According to r2SCAN, TiNi9Ga2 in P4/mmm has a Ni–Ga nearest-neighbor distance of 2.49 Å, a smallest nickel–nickel separation d_min of 2.49 Å and a Ti–Ni nearest-neighbor distance of 2.52 Å.
According to r2SCAN, Hf6RhIn2 in P-62m has a Fermi-level density of states g(EF) in the presence of SOC of 0.94 per eV per atom.